DFT results

## Nb4Co4SnPb3 (P-43m)
rSCAN results
calculated bandgap energy: 1.08 eV

## Ag₂NiSn (#31), (100)-oriented surface, 9.1 Å film
GGA-PBEsol results
DOS within ~0.2 eV of EF: 0.534 states/eV per atom

## FeNiB2 (P21/m), (010) surface, 7.5 Å film
GGA-PBEsol results
remark: doubtful: the gap is so narrow that the bands may be crossed or inverted
calculated bandgap energy: 0.07 eV

## GaAl₆N₇ (#160)
vdW-DF results
remark: doubtful: it includes the strain energy of another functional's geometry
E_f: -1.49 eV atom⁻¹

## AlB₂N₂P (#44), (100)-oriented surface, 3.8 Å film
GGA-PBEsol results
γ_surf: 2.34 J/m²

## In₃Al₂P₄As (#8), neutral V(P) defect (site 2 of 4), 30-atom cell, from the pure elements
r²SCAN results
formation energy: 3.21 eV

## CuGaPCl (#24)
GGA-PBEsol results
lattice parameter along the a axis: 5.511 Å
b: 5.638 Å
unit-cell edge length c: 10.40 Å

## Ga2AsI (Cm)
PBEsol+D3(BJ) results
remark: doubtful: it includes the strain energy of another functional's geometry
E_f: -0.20 eV atom⁻¹

## InNbSi₂ (#160)
GGA-PBEsol results
E_f: 0.07 eV atom⁻¹

## rocksalt calcium monotelluride (#225), (001)-oriented surface, 9.4 Å film
PET-OMAD-S (machine-learned potential) results
γ_surf: 0.33 J/m²

## PdNiInSb (#31), (100)-oriented surface, 5.5 Å film
optB88-vdW results
DOS within ~0.2 eV of EF: 0.573 states/eV per atom

## Sc₃Al₂N₅ (#166), neutral V(Al) defect, 40-atom cell, from the pure elements
GGA-PBE results
formation energy: 7.79 eV